An ultrathin sheet of In2SbCl (No. 187) (1 monolayer) was studied in DFT (LDA) (remark: doubtful), where its electron affinity equals 3.84 eV.
Within PBE0@PBE, the (010) surface of InGaAlP3 (Cm) (8.0 Å film) is found to have an electron affinity of 3.44 eV.
a Ga2AsSb(010) slab (No. 26) (film 14.6 angstroms in thickness) was studied in vdW-DF-cx, where its electron affinity equals 4.16 eV.
A sheet of ZnCl2 (R-3m) (3 layers) was studied in DFT (LDA), where its electron affinity equals 3.96 eV.